Simulation summary

- SnSi9 [I-4]: GFN1-xTB (tight binding) (remark: without LO-TO splitting) ω_max(Γ) 459 1/cm
- AlCoMn2 [F-43m, No. 216], (110) plane strained biaxially by -3%: DFT-r2SCAN (remark: doubtful: the run may have ended in a false, metastable or unconverged electronic or spin state) density 6.579 g/cm^3, mean NN distance 2.472 Å, minimum distance from Mn to its nearest neighbors 2.467 Å, first-shell Mn bond distance (max.) 2.580 Å
- AsLaRu2Si [I4mm, No. 107]: HISS+SOC theoretical band gap 0.00 eV
- Ge2Si [P-3m1], +1.5% biaxial strain in the (0001) plane: DFT-r2SCAN strain component in the direction normal to (0001) -0.489 %